First-principles data

- O vacancy in a TiN(001)/monoclinic ZrO2(010)/TiN(001) stack, site in the monoclinic-phase ZrO2 film with 3 Zr bonds, 4.6 Å from the electrode's outermost plane at interface 1, 9.2×10¹³ cm⁻²: LAK (remark: one site in one model; includes another atom's leaving its site; the charge is unsure) charge state q(E_F = E_F,electrode) 1 e